Formula	Space group	Case	Method	Result
Cu2GeSeS2	No. 44	(010) face	r2SCAN meta-GGA	work function φ 4.64 eV
RbCu2TaS4	No. 12	(110) face	r2SCAN meta-GGA	specific surface energy 0.27 J/m²
SrPbYTaO6	No. 146	-	r2SCAN meta-GGA	ΔHf -3.03 eV/atom
Bi2MgS4	No. 12	-	HSE06 hybrid DFT	magnetic moment 0.00 μB per atom